Within r²SCAN, Al segregant at the Σ3 (112)[1-10] STGB in bcc Mo (optimal segregation site, A = 0.73 nm² per solute atom) is found to have a distance from the Al solute to the nearest Mo atom of 2.70 Å, a Q_Bader(Al solute) of 1.00 e and an atomic volume of the Al solute (Voronoi) of 16.0 Å^3.